PET-OMat-S (machine-learned potential) gives Li₂ScTiRh₄ (R-3m, No. 166) a compression modulus of 132 GPa. MACE-MPA-0 (machine-learned potential) predicts that a sheet of WTeSe has a ΔHf of -0.3 eV/atom.